First-principles data

Within PBEsol+DMFT at 600 K with a fixed double counting, CrFeAl2 in Fm-3m (double counting: fixed, bands: pbesol, kelvin: 600) is found to have a percentage of magnetic-ion-derived states at the poorer edge of the DMFT gap E_g, reported as 0 if E_g is zero or set by a wide band of 0.00 %.